First-principles data

Within r2SCAN+rVV10, neutral tantalum on the scandium site (Ta$_{Sc}$) in Fe$_{4}$TaSc in F$\bar{4}$3m (24-atom cell, from the pure elements) is found to have a formation energy of 0.28 eV.
The (100) surface of Sn$_{2}$Zn$_{2}$GeO$_{8}$ in C2/m (10.4 Å film) was studied in GGA-PBEsol, where its calculated band gap equals 1.93 eV.